Simulation summary

r2SCAN+rVV10 shifted to the HSE06 gap gives Ba5Cd2As4O2 (C2/m) a long-wavelength index of refraction of 2.94, a high-frequency dielectric constant ε_∞ of 8.66, an index of refraction at 589 nm of 3.57, a long-wavelength birefringence of 0.196, a birefringence at 589 nm of 0.382 and an optical absorption edge at 1 μm⁻¹ (direct transitions only) of 0.85 eV.
r2SCAN shifted to the HSE06 gap gives barium carbonate (C2/c) a principal refractive index at 589 nm (axis inclined 28° to c) of 1.54, an index of refraction for b-polarized light (589 nm) of 1.69 and a refractive index at 589 nm in a direction 51° from the a axis of 1.70. Experiment gives BaCO3 (aragonite type, Pnma) a refractive index of 1.62 (average over the principal directions).
r²SCAN predicts that CaRhIrGa2 (P4/nmm) has an average QTAIM charge of Ca of 1.45 e, an average QTAIM charge of Rh of -0.82 e, an average QTAIM charge of Ir of -1.47 e and an average QTAIM charge of Ga of 0.42 e.
r2SCAN+rVV10 gives CsRb2YBr6 (P21/c) a mean Cs Bader volume of 39.5 Å³, a mean Rb Bader volume of 29.6 Å³, a mean Y Bader volume of 14.7 Å³ and a mean Br Bader volume of 44.3 Å³.
r²SCAN gives FeRhSe4 (P21/c) a volume per atom of 18.4 A^3/atom.
r2SCAN+U gives CaLaCuGaO5 (Cm) a shortest Ga–O bond length of 1.81 Å, a shortest Cu–O bond length of 1.91 Å, a shortest Ca–O bond length of 2.33 Å and a shortest La–O bond length of 2.42 Å.
r²SCAN predicts that TmIr3B2 (P6/mmm) (remark: metallic, and in good metals electrons carry most of the heat) has a B/G of 1.98, a v_l of 5.30 km/s, a transverse sound velocity of 2.91 km/s, a v_m of 3.24 km/s, a θ_Debye of 409 K and a theoretical minimum κ_L of 1.1 W/m-K.
r2SCAN+rVV10 predicts that SrAl (R-3m) has a ρ × λ (worst axis) of 83.6 ×10⁻¹⁶ Ω m².
r²SCAN predicts that ScMg2In (Cmcm) has an elastic stiffness constant C11 of 125 GPa, an elastic stiffness constant C12 of 29.4 GPa, an elastic stiffness constant C13 of 21.2 GPa, an elastic stiffness constant C22 of 97.4 GPa, an elastic stiffness constant C23 of 31.9 GPa and an elastic stiffness constant C33 of 117 GPa.
r2SCAN+rVV10 predicts that Rb2YPuS4 (P2/m) has a magnitude of m_s(Pu) with SOC of 4.54 Bohr magnetons and a net spin moment μ_S from a spin-orbit calculation of 4.85 μB per formula unit.
r²SCAN gives TiCuGeSi (P4/nmm) an unscreened plasma energy of the conduction electrons of 3.94 eV, an unscreened plasma energy (minimum over polarisation directions) of 3.33 eV, a lowest-energy plasmon of 18.45 eV, a total solar absorptance of an opaque surface of 44 %, a visible transmittance T_vis at a film thickness of 10 nm of 21 % and a width of the hyperbolic region of 0.00 eV.
r2SCAN shifted to the HSE06 gap predicts that zinc tantalate (P321) has a refractive index at 589 nm (E ⊥ c) of 2.20 and a n (E ∥ c, λ = 589 nm) of 2.30.
r2SCAN+rVV10 predicts that LiTlI4 (I-4) has an E(VB) − E(VB−1) of 0.00 eV.
r2SCAN+rVV10 predicts that CsBeVTe3 (P21/m) has a net magnetization of 0.33 μ_B/atom.
r2SCAN+U gives BaMnTcO6 (P312) a calculated bandgap energy of 0.83 eV.
r2SCAN+U predicts that MnIn2OsO8 (Cmmm) has an Os 5d orbital occupancy per atom of 4.8, a normalized first moment of the occupied Os 5d projected density of states about the VBM of -6.07 eV, an O 2p orbital occupancy per atom of 4.9 and a normalized first moment of the occupied O 2p projected density of states about the VBM of -3.39 eV.
r²SCAN gives LaCu2As2 (P4/nmm) a ⟨ε_2^inter⟩ (800–2500 nm) of 15.
r²SCAN gives Na3Cr3TaSe8 (R-3m) an ω_p of 1.82 eV, a root-mean-square Fermi velocity of 4.12 ×10⁵ m/s, a ρ_0λ product of 62.0 ×10⁻¹⁶ Ω m², a ħω_p,min of 0.18 eV, a largest principal plasma frequency of 2.23 eV and a ρλ along the most favorable axis of 41.5 ×10⁻¹⁶ Ω m².
r²SCAN predicts that Hf3Ti2Zn3 (Immm) has a site-resolved magnetic moment (Ti) of 0.57 Bohr magnetons.
r²SCAN gives MnPt6Sn (P4/mmm) an orbital-resolved DOS at E_F for Mn 3d (eV⁻¹ per Mn atom) of 0.24, an orbital-resolved DOS at E_F for Pt 5d (eV⁻¹ per Pt atom) of 0.78, an orbital-resolved DOS at E_F for Sn 5s (eV⁻¹ per Sn atom) of 0.13 and an orbital-resolved DOS at E_F for Sn 5p (eV⁻¹ per Sn atom) of 0.14.
r²SCAN predicts that V2Mn3Al (P4/mmm) (remark: metallic, and in good metals electrons carry most of the heat) has a B/G of 1.09, a v_l of 5.70 km/s, a transverse sound velocity of 3.66 km/s, a v_m of 4.02 km/s, a θ_Debye of 499 K and a theoretical minimum κ_L of 1.3 W/m-K.
r²SCAN predicts that BaMnAsF (P4/nmm) has a dE_g/dP of -22.2 meV/GPa, a calculated band gap volume deformation potential of 1.18 eV, a calculated hydrostatic deformation potential of the lowest direct gap (dE/d ln V) of 1.09 eV, a slope of ln(magnetic moment) vs. ln(volume) of 0.27 and a bulk modulus of elasticity of 53.3 GPa.
r2SCAN+rVV10 gives Cs3In2Cl9 (R-3c) a shear modulus μ of 10.1 GPa, a modulus of elasticity in tension of 25.5 GPa, a Poisson's ratio σ of 0.27, a density of 3.79 g/cm3, a bulk modulus of elasticity of 18.1 GPa and an A^U of 0.25.
HSE gives AgCrTe2 (R3m) a calculated bandgap energy of 0.47 eV.